{"compound": "Fe₃Ga₂", "space_group": "No. 12", "method": "DFT (r2SCAN)", "formation energy [eV/atom]": -0.1}
{"compound": "NaRhRuO₄", "space_group": "No. 62", "method": "DFT (r2SCAN)", "formation energy [eV/atom]": -1.3}
{"compound": "CsNb₁₀P₅S₁₀", "space_group": "No. 38", "method": "r²SCAN+rVV10", "formation energy [eV/atom]": -1.2}
{"compound": "CoThN", "space_group": "No. 131", "method": "DFT (r2SCAN)", "formation energy [eV/atom]": -0.9}
{"compound": "CaZn(SO4)2", "space_group": "P-4n2", "method": "hybrid DFT (HSE06)", "formation energy [eV/atom]": -1.9}
{"compound": "Ir3Si7", "space_group": "Im-3m", "method": "DFT (r2SCAN)", "formation energy [eV/atom]": -0.5}
{"compound": "PbInI₃", "space_group": "No. 148", "method": "HSE06+D3", "formation energy [eV/atom]": -0.5}
{"compound": "Mg₃(AsO₄)₂", "space_group": "No. 14", "experiment": "Mg3(AsO4)2 (phase not stated): formation enthalpy = -3091.3 kJ/mol (298 K)", "method": "hybrid DFT (HSE06)", "formation energy [eV/atom]": -2.1}
{"compound": "Y₂AcS₄", "space_group": "No. 63", "method": "DFT (r2SCAN)", "formation energy [eV/atom]": -2.4}
{"compound": "W₂Cr₃Ga", "space_group": "No. 194", "method": "revTPSS", "formation energy [eV/atom]": 0.0}
{"compound": "La₅Sn₄", "space_group": "No. 62", "method": "DFT (r2SCAN)", "formation energy [eV/atom]": -0.9}
{"compound": "AuZnAl", "space_group": "No. 216", "method": "DFT (r2SCAN)", "formation energy [eV/atom]": -0.3}